N_O near the a-HfO₂/a-In₂O₃ interface, 2.3 Å deep in a-In₂O₃, measured from interface 1 by HISS (remark: one site in one model; shallow levels aren't counted; includes a wider rearrangement of the stack; a more oxidized form may be more stable) => most stable defect charge state with the Fermi energy at the amorphous In₂O₃ valence-band edge 5 e, equilibrium defect charge in the n-type limit, E_F = E_C of amorphous In₂O₃ -1 e